{"formula": "orthorhombic SnGe11", "sg": "Pmm2", "xc": "mBEEF", "N(E) within ~0.4 eV of E_F [states/eV per atom]": 0.026}
{"formula": "trigonal NbMoCu2Al8", "sg": "P312", "xc": "HSE06", "N(E) within ~0.4 eV of E_F [states/eV per atom]": 0.422}
{"formula": "monoclinic Hf2RuSi2", "sg": "C2/m", "case": "Mn_Ru, site fraction 1/6", "xc": "HSE12s", "N(E) within ~0.4 eV of E_F [states/eV per atom]": 0.318}
{"formula": "Sn2Si6C7Ge", "sg": "Cm", "case": "neutral Si vacancy (site 6 of 6), 32-atom cell", "xc": "r²SCAN", "remark": "doubtful: the cell, or its vacuum, may be too small for this result", "N(E) within ~0.4 eV of E_F [states/eV per atom]": 0.104}
{"formula": "rhombohedral CoPd5", "sg": "R32", "case": "Mn_Co, site fraction 1/4", "xc": "HSE06", "N(E) within ~0.4 eV of E_F [states/eV per atom]": 0.622, "spin polarisation near the Fermi level [%]": -48.52, "net spin magnetic moment per cell [μ_B]": 16.71, "maximum local spin moment [μ_B]": 4.429}
{"formula": "rhombohedral Al4Hf2ZrC6", "sg": "R3m", "case": "Sn_Al (site 3 of 4), site fraction 1/16", "xc": "r²SCAN+SOC", "N(E) within ~0.4 eV of E_F [states/eV per atom]": 0.111}
{"formula": "tetragonal Co2HfSi2", "sg": "I4/mmm", "case": "Au_Si, site fraction 1/10", "xc": "HSE06", "N(E) within ~0.4 eV of E_F [states/eV per atom]": 0.316}
{"formula": "B2 NiMn", "sg": "Pm-3m", "case": "Zn_Mn, dopant: Zn, 25%", "xc": "HSE06", "N(E) within ~0.4 eV of E_F [states/eV per atom]": 0.135, "spin polarisation near the Fermi level [%]": 89.32, "net spin magnetic moment per cell [μ_B]": 15, "maximum local spin moment [μ_B]": 3.924}
{"formula": "monoclinic Ga4Al4N7As", "sg": "Cm", "case": "V_Ga^{×} (site 1 of 4), 32-atom supercell", "xc": "GGA-PBEsol", "remark": "doubtful: a missing or small moment may come from starting with too little spin, or none", "N(E) within ~0.4 eV of E_F [states/eV per atom]": 0.160}
{"formula": "Sc2TeSe", "sg": "R3m", "case": "I substituting for Te, 14.3% I", "xc": "r²SCAN+SOC", "N(E) within ~0.4 eV of E_F [states/eV per atom]": 0.571}
{"formula": "tetragonal dinickel boride (Ni2B)", "sg": "I4/mcm", "case": "Al_B, dopant: Al, 6.25%", "xc": "r²SCAN", "N(E) within ~0.4 eV of E_F [states/eV per atom]": 0.630}
{"formula": "orthorhombic Ba2MgAg3Sn4", "sg": "C222", "case": "Bi_Sn (site 1 of 3), site fraction 1/12", "xc": "rVV10", "N(E) within ~0.4 eV of E_F [states/eV per atom]": 0.433}
{"formula": "W3Mo3Cr2N8", "sg": "P3m1", "xc": "LDA", "N(E) within ~0.4 eV of E_F [states/eV per atom]": 0.523}
{"formula": "WZnAl2", "sg": "I4/mmm", "xc": "HSE06", "N(E) within ~0.4 eV of E_F [states/eV per atom]": 0.053}
{"formula": "tetragonal Mg2Zr2Ti", "sg": "I4/mmm", "case": "Zr_i^{×}, 65-atom supercell", "xc": "SOGGA", "N(E) within ~0.4 eV of E_F [states/eV per atom]": 0.814}
{"formula": "orthorhombic Mn4Fe3NiGe4", "sg": "Imm2", "xc": "GGA-PBEsol", "N(E) within ~0.4 eV of E_F [states/eV per atom]": 0.805, "spin polarisation near the Fermi level [%]": -7.68, "maximum local spin moment [μ_B]": 2.309, "MnFeGe–MnNiGe mixing energy (P63/mmc endmembers as reference) [meV atom⁻¹]": -5.173}
{"formula": "cubic WMn2", "sg": "Fd-3m", "case": "V_W^{×}, 24-atom supercell", "xc": "HSEsol", "N(E) within ~0.4 eV of E_F [states/eV per atom]": 0.786}
{"formula": "TaSi3Ge4", "sg": "P-43m", "xc": "vdW-DF", "N(E) within ~0.4 eV of E_F [states/eV per atom]": 0.511, "maximum zone-centre phonon frequency ω_max of the modelled cell [cm⁻¹]": 342.0, "SiGe–TaGe mixing energy (F-43m endmembers as reference) [meV atom⁻¹]": 125.5}
{"formula": "hcp Al", "sg": "P63/mmc", "case": "Ga substituting for Al, 1 in 48", "xc": "r²SCAN+SOC", "N(E) within ~0.4 eV of E_F [states/eV per atom]": 0.403}
{"formula": "trigonal Zr2CN", "sg": "P3m1", "case": "V_C^{×} (site 3 of 3), 36-atom supercell", "xc": "MS-B86bl", "N(E) within ~0.4 eV of E_F [states/eV per atom]": 0.266}
{"formula": "orthorhombic Ni5Al3", "sg": "Cmmm", "xc": "HISS", "N(E) within ~0.4 eV of E_F [states/eV per atom]": 0.297}
{"formula": "BaCaCoN2", "sg": "C2/m", "case": "S substituting for N (5-fold site), 12.5% S", "xc": "LDA", "N(E) within ~0.4 eV of E_F [states/eV per atom]": 0.614, "spin polarisation near the Fermi level [%]": -23.40, "net spin magnetic moment per cell [μ_B]": 3.257, "maximum local spin moment [μ_B]": 0.707}
{"formula": "rhombohedral La3Ru2", "sg": "R-3c", "xc": "GGA-PBEsol", "N(E) within ~0.4 eV of E_F [states/eV per atom]": 0.692}
{"formula": "monoclinic Au6AgSn5", "sg": "Pm", "case": "Mg_Ag, site fraction 1/4", "xc": "GGA-PBEsol", "N(E) within ~0.4 eV of E_F [states/eV per atom]": 0.364}